1. Cd3Zn3S5Se (Pmm2), at a pressure of 12 GPa: DFT-r2SCAN (remark: doubtful) mean density of states in a window of roughly ±0.4 eV centred on E_F 0.049 states/eV per atom
2. ZrNbCN (P4mm), -1.5% uniaxial strain along [001]: DFT-r2SCAN mean density of states in a window of roughly ±0.4 eV centred on E_F 0.362 states/eV per atom, strain-induced change in total energy 4.903 meV atom⁻¹, axial stress under uniaxial loading (tensile positive) -9.465 GPa
3. Hf3Ti2Ge3 (P6_3/mcm): DFT-PBE mean density of states in a window of roughly ±0.4 eV centred on E_F 0.551 states/eV per atom
4. RuCo2NiSi8 (Pmmm), +2.4% shear strain between [010] and [100]: DFT-r2SCAN mean density of states in a window of roughly ±0.4 eV centred on E_F 0.310 states/eV per atom
5. CuCo2S4 (Fd-3m): DFT-r2SCAN mean density of states in a window of roughly ±0.4 eV centred on E_F 0.427 states/eV per atom
6. Nb2Ti6Si7Ge (Pmmm): rSCAN mean density of states in a window of roughly ±0.4 eV centred on E_F 0.554 states/eV per atom
7. Ti3V3Al2C4 (P-3m1): DFT-r2SCAN mean density of states in a window of roughly ±0.4 eV centred on E_F 0.379 states/eV per atom
8. TiTaSi4 (C2/m), +1% biaxial strain parallel to (001), zero out-of-plane strain: DFT-PBEsol mean density of states in a window of roughly ±0.4 eV centred on E_F 0.418 states/eV per atom, strain-induced change in total energy 2.772 meV atom⁻¹, mean in-plane stress σ_∥ (positive = tensile) 3.141 GPa
9. Ru5NiGe3Si3 (Imm2): DFT-r2SCAN mean density of states in a window of roughly ±0.4 eV centred on E_F 0.401 states/eV per atom
10. Ta2Nb3MoC6 (P3m1): DFT-PBEsol mean density of states in a window of roughly ±0.4 eV centred on E_F 0.375 states/eV per atom, arithmetic mean of the Voigt and Reuss shear moduli 221.9 GPa, E_VRH 544.9 GPa, elastic tensor component C11 616.4 GPa, elastic tensor component C12 165.6 GPa, elastic tensor component C13 218.1 GPa
11. Ta3AlC2 MAX phase, biaxially strained by +1.2% in the (0001) plane: DFT-PBE mean density of states in a window of roughly ±0.4 eV centred on E_F 0.226 states/eV per atom
12. B6N5Sb (P-6m2): r2SCAN+D3(BJ) mean density of states in a window of roughly ±0.4 eV centred on E_F 0.094 states/eV per atom
13. Mo3SnTe8 (Pmm2), +2.25% shear, axes [100] and [001]: rev-vdW-DF2 mean density of states in a window of roughly ±0.4 eV centred on E_F 0.388 states/eV per atom, strain-induced change in total energy 1.317 meV atom⁻¹, shearing stress 0.741 GPa
14. CdCoO3 (P4/mmm), relaxed from P4/mbm: LAK mean density of states in a window of roughly ±0.4 eV centred on E_F 0.413 states/eV per atom, spin polarization around the Fermi energy -61.75 %, largest local magnetic moment (spin contribution) 2.089 μ_B
15. Ti5RhAl10 (P4mm): TPSS mean density of states in a window of roughly ±0.4 eV centred on E_F 0.519 states/eV per atom
16. Hf7CN6 (R-3m), +2% biaxial strain in the (0001) plane: DFT-r2SCAN mean density of states in a window of roughly ±0.4 eV centred on E_F 0.281 states/eV per atom, strain-induced change in total energy 14.18 meV atom⁻¹, mean in-plane stress σ_∥ (positive = tensile) 9.808 GPa
17. WMoTe4 (Pmn21): PBE+D3(BJ) mean density of states in a window of roughly ±0.4 eV centred on E_F 0.327 states/eV per atom
18. Pt5S7Se3 (P3m1), P3m1 atomic arrangement with 20% mixed pairs: rev-vdW-DF2 mean density of states in a window of roughly ±0.4 eV centred on E_F 0.173 states/eV per atom
19. Ga3NPAs (Cm), +1% biaxial strain parallel to (001), zero out-of-plane strain: DFT-PBE mean density of states in a window of roughly ±0.4 eV centred on E_F 0.030 states/eV per atom
20. Fe (I4/mmm): DFT-PBE mean density of states in a window of roughly ±0.4 eV centred on E_F 1.237 states/eV per atom, largest local magnetic moment (spin contribution) 1.714 μ_B; vs lab value: Fe (fcc, Fm-3m): ordered moment = 0.7 μB (for Fe, metastable fcc phase)
21. Mn3Co6Ga2Si (I4/mmm), +1% biaxial strain parallel to (001), zero out-of-plane strain: DFT-PBEsol mean density of states in a window of roughly ±0.4 eV centred on E_F 0.510 states/eV per atom, spin polarization around the Fermi energy 65.27 %, largest local magnetic moment (spin contribution) 2.832 μ_B, mean in-plane stress σ_∥ (positive = tensile) 4.681 GPa
22. HfZrTi4N6 (P3m1): rSCAN mean density of states in a window of roughly ±0.4 eV centred on E_F 0.381 states/eV per atom
23. HfZrN2 (P-6m2), ε_[0001] = -2%, uniaxial: DFT-r2SCAN mean density of states in a window of roughly ±0.4 eV centred on E_F 0.226 states/eV per atom, strain-induced change in total energy 8.223 meV atom⁻¹, axial stress under uniaxial loading (tensile positive) -11.08 GPa
24. Mn6FeNi7 (P4/mmm): PW91 mean density of states in a window of roughly ±0.4 eV centred on E_F 0.781 states/eV per atom, spin polarization around the Fermi energy -54.43 %, largest local magnetic moment (spin contribution) 3.686 μ_B